formula, space group, system, functional, remark, result
SnSTe, I41md, "neutral Te-on-Sn antisite, 24-atom cell", PBEsol, doubtful: this method may have relaxed the cell to another structure than the given one, average DOS within approximately ±0.4 eV of the Fermi level 0.358 states/eV per atom
LaMgSn₆, P4/mmm, "V_La (q = 0), 32-atom cell", vdW-DF2, -, average DOS within approximately ±0.4 eV of the Fermi level 0.473 states/eV per atom
CaCu4In, F-43m, "Ti substituting for Ca, 1 in 4", r2SCAN+SOC, -, average DOS within approximately ±0.4 eV of the Fermi level 0.377 states/eV per atom
As₂Pd₇Sb₂Zn, C2/m, "Al_Zn, 1 in 4", BEEF-vdW, -, average DOS within approximately ±0.4 eV of the Fermi level 0.425 states/eV per atom
Al₅Hf₄SnW₂, P2/m, far pair, TPSS, -, average DOS within approximately ±0.4 eV of the Fermi level 0.615 states/eV per atom
Y6LuGaO, F-43m, -, MS1, -, average DOS within approximately ±0.4 eV of the Fermi level 0.914 states/eV per atom; mixing enthalpy with respect to Fm3̄m Y₆Ga₂O and Fm3̄m Y₆Lu₂O 26.96 meV per atom
Nb₃S₆Sn, P6₃22, "S_Sn (q = 0), 40-atom cell", HSE06, -, average DOS within approximately ±0.4 eV of the Fermi level 0.345 states/eV per atom
In₃O₂Ti₉, P3̄m1, "Zr_Ti (13-fold site), 1 in 18", r²SCAN, -, average DOS within approximately ±0.4 eV of the Fermi level 0.933 states/eV per atom
Pt2NiCu5, Pmmm, -, HISS, -, average DOS within approximately ±0.4 eV of the Fermi level 0.319 states/eV per atom
CuSiZr, Pnma, "Mn_Cu, 1 in 8", r²SCAN, -, average DOS within approximately ±0.4 eV of the Fermi level 0.456 states/eV per atom
Ge₂TaTi₂, P4/mbm, "V_Ta (q = 0), 30-atom cell", vdW-DF, -, average DOS within approximately ±0.4 eV of the Fermi level 0.612 states/eV per atom
Au₃Ba₂GeZn₄, P4̄m2, "V_Zn (q = 0) (site 2 of 3), 30-atom cell", HSE06, -, average DOS within approximately ±0.4 eV of the Fermi level 0.361 states/eV per atom
HfSb, P2₁3, "Ti_Hf, 1 in 16", HSE06, -, average DOS within approximately ±0.4 eV of the Fermi level 0.350 states/eV per atom
Cl₆CrCs₂Pb, I4/m, "Bi_Pb, 1 in 4", r²SCAN, -, average DOS within approximately ±0.4 eV of the Fermi level 0.169 states/eV per atom; spin polarisation near the Fermi level 99.99 %; total spin magnetic moment of the cell 17 μ_B; maximum atom-resolved spin moment 3.811 μ_B
Rh₃Sn₂Y, P6mm, -, vdW-DF3-opt2, -, average DOS within approximately ±0.4 eV of the Fermi level 0.343 states/eV per atom
Au₄Ba₃Pd₄, I4̄2m, -, r²SCAN, -, average DOS within approximately ±0.4 eV of the Fermi level 0.224 states/eV per atom
AlGaNiRu, Pmmm, "Sn_Al, 1 in 8", HISS, -, average DOS within approximately ±0.4 eV of the Fermi level 0.187 states/eV per atom
H-phase AlCTi₂, -, "Cd_Ti, 1 in 16", PBEsol, -, average DOS within approximately ±0.4 eV of the Fermi level 0.469 states/eV per atom
AuBaO₂, C2/m, -, WC, -, average DOS within approximately ±0.4 eV of the Fermi level 1.035 states/eV per atom
CoInSc₃, P6₃/mmc, "Ni_Co, 1 in 6", SCAN+rVV10, -, average DOS within approximately ±0.4 eV of the Fermi level 0.786 states/eV per atom
NiPPt₅, P4/mmm, "Sb_P, 1 in 4", rev-vdW-DF2, not the ground state; doubtful, average DOS within approximately ±0.4 eV of the Fermi level 1.143 states/eV per atom
In₅Pt₁₁, P2/m, "Pt_In (q = 0) (next to 12 Pt), 32-atom cell", PBEsol, -, average DOS within approximately ±0.4 eV of the Fermi level 0.608 states/eV per atom
MnPt4PdAs, P4/mmm, "neutral Pd interstitial, 28-atom cell", r²SCAN, -, average DOS within approximately ±0.4 eV of the Fermi level 0.373 states/eV per atom; spin polarisation near the Fermi level 24.40 %; total spin magnetic moment of the cell 18.03 μ_B; maximum atom-resolved spin moment 4.300 μ_B
Cu₅Pt₇, Pmm2, "V_Cu (q = 0) (next to 6 Cu and 6 Pt), 36-atom cell", r²SCAN, -, average DOS within approximately ±0.4 eV of the Fermi level 0.727 states/eV per atom